Simulation summary

We ran DFT (r2SCAN) on Ru dopant at the fcc-Cu Σ19[1-10](331) STGB (solute on the Cu site 2.3 Å away from the interface plane, boundary area of 1.11 nm² per solute atom) (remark: this method missed its lab check) and found that its ΔE_seg (bulk Cu substitutional reference, negative = exothermic segregation) is -0.12 eV.